DFT results

MS2 gives HfS6SnTa in #156 (remark: doubtful: it includes the strain energy of another functional's geometry) a formation energy per atom of -1.05 eV/atom.